{"formula": "wurtzite CoO(0001) with 5.7 bridging OH per nm² (a model of native cobalt oxide)", "case": "tetrakis(dimethylamido)hafnium adsorbed on a full inhibitor layer of acetylacetone (enol) (bound by Hacac + OH* → C5H7O2* + H2O; 2.8 per nm²), less one molecule per cell,, in-plane cell area 1.40 nm²", "xc": "HSE06-D3(BJ)//r²SCAN+rVV10", "remark": "not checked against measurements; it binds more strongly between the inhibitors", "adsorption energy of the intact molecule, negative when bound [eV]": -0.82}